Calculated properties

PBEsol ΔSCF on r²SCAN geometries gives the Bi_Si-Se_Si complex in Si-I (charge +1, atom: Si with 3 Si at 2.35 Å and 1 Se at 2.41 Å, 2.4 Å from the defect) (remark: such values missed their lab check; one k-point can split like atoms by about 0.3 eV; the frozen core may make Si's shifts 10 to 20% too large) a Si 2p BE shift vs. pristine crystal of 0.87 eV.